DFT results

compound	system	functional	remark	result
ZnO	substitutional S impurity at the O site adjacent to a substitutional S impurity at the O site, charge +1, spin 1/2, about Cs symmetry, nucleus: S with 4 Zn at 2.27 to 2.34 Å, part of the defect and with the most spin, mean of 2 alike	HSE	this charge is never the stable one	³³S NQCC -20.8 MHz; nuclear quadrupole coupling asymmetry η 0.18; spin density integrated over the atom's Voronoi cell 0.349 electrons; PAW-sphere s spin population of the atom 0.011 electrons; p-orbital spin population in the atom's PAW sphere 0.238 electrons; d-orbital spin population in the atom's PAW sphere 0.001 electrons
Ge	S on a lattice site adjacent to In on a lattice site, at the measured lattice, charge 0, spin 1/2, about C3v symmetry, nucleus: S with 3 Ge at 2.47 to 2.48 Å and 1 In at 2.65 Å, part of the defect, 2.47 Å from the atom with the most spin	r²SCAN on HSE06 geometries	the cell is far too small for this state; sensitive to the k-mesh	³³S NQCC 12.7 MHz; spin density integrated over the atom's Voronoi cell 0.051 electrons